Calculated properties

Q: What does r2SCAN give for a (110)-oriented surface of TaP (tantalum phosphide) (space group I41md) (4.7-Å-thick slab) (remark: doubtful: it includes the strain energy of another functional's geometry)?
A: The surface energy γ is 2.1 J/m^2.

Q: What does PBEsol give for a (111)-oriented surface of L12 Pd3Au (4.5-Å-thick slab)?
A: The surface energy γ is 1.5 J/m^2.

Task: estimate the r2SCAN result for a (110)-oriented surface of indium antimonide-I (11.7-Å-thick slab) (remark: doubtful: it includes the strain energy of another functional's geometry).
Answer: surface energy γ 0.4 J/m^2

Task: estimate the PBE result for a (111)-oriented surface of face-centered cubic rhodium (8.9-Å-thick slab).
Answer: surface energy γ 2.0 J/m^2

Task: estimate the PBE+D2 result for a (10-10)-oriented surface of LiI (lithium iodide) (space group P63mc) (15.8-Å-thick slab) (remark: doubtful: it includes the strain energy of another functional's geometry).
Answer: surface energy γ 0.2 J/m^2

Task: estimate the PBE result for a (110)-oriented surface of NaNO2 (sodium nitrite) (space group Imm2) (9.1-Å-thick slab).
Answer: surface energy γ 0.1 J/m^2

Task: estimate the PBEsol result for a (010)-oriented surface of TiTaSiGe (space group Cm) (3.6-Å-thick slab) (remark: doubtful: it includes the strain energy of another functional's geometry).
Answer: surface energy γ 2.1 J/m^2

Task: estimate the PET-MAD-S 1.6 (machine-learned potential) result for a (010)-oriented surface of CaF2 (calcium fluoride) (space group Pnma) (3.6-Å-thick slab).
Answer: surface energy γ 0.5 J/m^2
In the lab, CaF2 (Fm-3m) shows a surface energy of 0.45 J/m² (298 K).